Computed values

Q: What does PBEsol give for Ga6PN5 [P31m]?
A: The empirically estimated Vickers hardness is 13.70 GPa, the longitudinal sound velocity vl (polycrystalline) is 7.028 km/s, the transverse elastic wave velocity in the polycrystal is 3.987 km/s and the Debye temperature (elastic) is 567.3 K.

Q: What does PBE give for Ga5InP3As3 [P31m, #157]?
A: The empirically estimated Vickers hardness is 6.178 GPa, the longitudinal sound velocity vl (polycrystalline) is 5.055 km/s, the transverse elastic wave velocity in the polycrystal is 2.958 km/s and the Debye temperature (elastic) is 342.8 K.

Q: What does PBEsol give for B6P5N [P31m, #157]?
A: The empirically estimated Vickers hardness is 26.74 GPa, the longitudinal sound velocity vl (polycrystalline) is 11.75 km/s, the transverse elastic wave velocity in the polycrystal is 7.576 km/s and the Debye temperature (elastic) is 1131 K.

Task: estimate the PBEsol result for In2AlGa3N6 [P31m, #157].
Answer: empirically estimated Vickers hardness 12.89 GPa, longitudinal sound velocity vl (polycrystalline) 6.810 km/s, transverse elastic wave velocity in the polycrystal 3.741 km/s and Debye temperature (elastic) 535.4 K

Q: What does GFN1-xTB (tight binding) give for In4P3Sb [P-43m]?
A: The empirically estimated Vickers hardness is 1.892 GPa, the longitudinal sound velocity vl (polycrystalline) is 3.994 km/s, the transverse elastic wave velocity in the polycrystal is 1.590 km/s and the Debye temperature (elastic) is 176.2 K.

Task: estimate the PBEsol result for ordered Al0.5In0.25Ga0.25Sb [P-42m, #111].
Answer: empirically estimated Vickers hardness 4.045 GPa, longitudinal sound velocity vl (polycrystalline) 4.169 km/s, transverse elastic wave velocity in the polycrystal 2.324 km/s and Debye temperature (elastic) 246.9 K

Q: What does PBEsol give for ordered Al0.75Ga0.25Sb0.25As0.75 [R3m, #160]?
A: The empirically estimated Vickers hardness is 5.554 GPa, the longitudinal sound velocity vl (polycrystalline) is 5.211 km/s, the transverse elastic wave velocity in the polycrystal is 2.947 km/s and the Debye temperature (elastic) is 336.6 K.

Q: What does PBE give for Ga4In2P3As3 [Cm, #8]?
A: The empirically estimated Vickers hardness is 5.733 GPa, the longitudinal sound velocity vl (polycrystalline) is 4.878 km/s, the transverse elastic wave velocity in the polycrystal is 2.822 km/s and the Debye temperature (elastic) is 323.4 K.

Task: estimate the PET-OMat-S (machine-learned potential) result for ordered Al0.25Ga0.75N [P-43m, #215].
Answer: empirically estimated Vickers hardness 16.67 GPa, longitudinal sound velocity vl (polycrystalline) 7.781 km/s, transverse elastic wave velocity in the polycrystal 4.569 km/s and Debye temperature (elastic) 668.6 K

Task: estimate the PBE result for ordered Si0.5Sn0.375Ge0.125 [P-43m, #215].
Answer: empirically estimated Vickers hardness 6.026 GPa, longitudinal sound velocity vl (polycrystalline) 5.125 km/s, transverse elastic wave velocity in the polycrystal 3.061 km/s and Debye temperature (elastic) 338.9 K

Task: estimate the PBEsol result for Ga4SbAs3 [P-43m].
Answer: empirically estimated Vickers hardness 5.692 GPa, longitudinal sound velocity vl (polycrystalline) 4.593 km/s, transverse elastic wave velocity in the polycrystal 2.647 km/s and Debye temperature (elastic) 302.8 K

Task: estimate the PBE result for Al5GaAs5P [Pmm2, #25].
Answer: empirically estimated Vickers hardness 6.227 GPa, longitudinal sound velocity vl (polycrystalline) 5.818 km/s, transverse elastic wave velocity in the polycrystal 3.359 km/s and Debye temperature (elastic) 389.8 K